Simulation summary

1. rock-salt CaO in Fm-3m, +1.5% uniaxial strain along [110]: PET-OMat-S+D3(BJ) (machine-learned potential) minimum optical phonon frequency ω_min at the Γ point (imaginary modes negative) 262.5 cm⁻¹
2. AgBiSrSe3 in Cmcm: PBEsol minimum optical phonon frequency ω_min at the Γ point (imaginary modes negative) 28.21 cm⁻¹
3. CaS in P63/mmc, +0.5% uniaxial strain along [11-20]: DD-PBE0 calculated electronic band gap 4.00 eV [measured: unstrained CaS (Fm-3m): band gap 4.4 eV (indirect)]
4. CdZnMg2Se4 in Cm, (010) in-plane biaxial strain of +3%: LDA+U calculated electronic band gap 1.11 eV
5. AlGa3BSb5 in Imm2: r2SCAN minimum optical phonon frequency ω_min at the Γ point (imaginary modes negative) 46.69 cm⁻¹, directionally averaged lattice thermal conductivity κL at room temperature 19.53 W/(m K), lattice thermal conductivity (κxx + κyy + κzz)/3 at room temperature with one isotope per element 20.04 W/(m K)
6. Al4RhBaSi2 in P4/mmm: PBEsol near-Fermi-level density of states (DOS, window half-width ≈ 0.2 eV) 0.244 states/eV per atom, shear modulus (VRH average) 56.37 GPa, Young's modulus E in the Hill approximation 140.6 GPa, c11 161.9 GPa, c12 58.71 GPa, c13 58.34 GPa
7. InAu2CuSb2 in P-4m2, fixed AgAu2InSb2 cell: PBEsol near-Fermi-level density of states (DOS, window half-width ≈ 0.2 eV) 0.354 states/eV per atom, free-carrier plasma energy averaged over all directions 4.572 eV, Drude ħω_p (ab-plane component) 4.466 eV, ωp ∥ c 4.776 eV, directionally averaged resistivity–mean free path product 18.12 10⁻¹⁶ Ω m², bulk resistivity × MFP, basal plane 18.68 10⁻¹⁶ Ω m²
8. Ca2BaP2 in P-3m1: r2SCAN average volume per atom 31.0 Å³/atom
9. SnBa4GeSeS7 in P1: vdW-DF3-opt1 average volume per atom 28.2 Å³/atom
10. In3Ga2AsBi4 in Imm2: PET-MAD-S 1.6 (machine-learned potential) B0 41 GPa
11. ScCaLiF6 in P-6: PBEsol shear modulus (VRH average) 42.43 GPa, Young's modulus E in the Hill approximation 110.7 GPa, c11 137.6 GPa, c12 71.01 GPa, c13 68.32 GPa
12. Al2GaCd2 in P2/m: PBEsol formation energy per atom 0.15 eV atom⁻¹
13. In2Al5As6P in R3m: PET-OMAD-S (machine-learned potential) (remark: without LO-TO splitting) ω_max(Γ) 427 cm⁻¹
14. Ge3Sn2SeTe4 in I4mm: PBE0-1/3+SOC (remark: doubtful) calculated electronic band gap 0.95 eV
15. AlB2-type MnB2, sheared by +2.25% between the [0001] and [11-20] axes: OFR2 near-Fermi-level density of states (DOS, window half-width ≈ 0.4 eV) 0.208 states/eV per atom, largest atomic spin magnetic moment 2.510 μB, total energy per atom referenced to zero strain 1.564 meV per atom, shearing stress (τ) 2.891 GPa [measured: unstrained MnB2 (P6/mmm): ordered moment 2.6 μB (for Mn, 77 K)]
16. KF in Fm-3m, (111) in-plane biaxial strain of -1.6%: PBEsol total energy per atom referenced to zero strain 2.035 meV per atom, ⟨σ∥⟩ (tension positive) -0.883 GPa